First-principles data

| Formula | Symmetry | Theory | Shear modulus [GPa] | Young's modulus [GPa] |
|---|---|---|---|---|
| O4Sc2Y | Cmcm | r2SCAN+rVV10 | 103 | 262 |
| Cd3In2S6 | P3m1 | r2SCAN+rVV10 | 13 | 37 |
| NbNi6Sc | Pmm2 | DFT-r2SCAN | 75 | 200 |
| HoCu2Ge2 | I4/mmm | DFT-r2SCAN | 61 | 156 |